Simulation summary

LDA on r2SCAN+rVV10 geometries gives a free-standing (010) film of 6 cation layers cut from polar orthorhombic (Pmn21) HfO2 (indexed on a 3.4 × 5.1 × 3.8 Å cell, with 1 H2O taken up on each face per 26 Å² cell) (remark: not checked against measurements; sensitive to the arrangement of H) a size of the vacuum-level shift from one face to the other of 0.01 eV. LDA on r2SCAN+rVV10 geometries predicts that a vacuum-separated ZrO2 (111) slab containing 5 cation planes and constructed from the cubic structure (space group Fm-3m) (O → NH substitution, 2 per 45 Å² on each side) (remark: not checked against measurements; the film left that phase as it relaxed, and what it became depends on the search; sensitive to the arrangement of H) has a size of the vacuum-level shift from one face to the other of 0.00 eV.